{"formula": "rhombohedral LiNbCl6", "sg": "R-3", "case": "Li self-interstitial", "xc": "r2SCAN+rVV10 with HSE06 band edges", "remark": "further charges may be stable; The perfect crystal gains by a distortion that a defect or a carrier set off in another calculation, so it is probably unstable at 0 K, and these numbers are for the undistorted form", "spectral width of the emission at T = 300 K (h⁺ capture, initial q = 0) [eV]": 0.44}
{"formula": "m-HfO2", "case": "substitutional C on the O site neighboring substitutional Ca on the Hf site", "xc": "HSE06", "remark": "the host may rearrange around C_O–Ca_Hf(+1)", "association energy for C(O)••• + Ca(Hf)′′ → (C(O)–Ca(Hf))• (positive = bound) [eV]": 2.16}
{"formula": "CdS0.114Se0.886", "sg": "P63mc", "case": "random alloy", "xc": "HSE06", "calculated band gap [eV]": 1.64}
{"formula": "tetragonal La2CuAl7(1 1 2)", "sg": "P4mm", "case": "CuAl termination above La2Al4 and, on the other side, Al termination above Al and La2Al4", "xc": "r²SCAN", "mean E_surf [J/m2]": 1.04, "mean surface stress (f_xx + f_yy)/2 (tension positive) [N/m]": 1.3}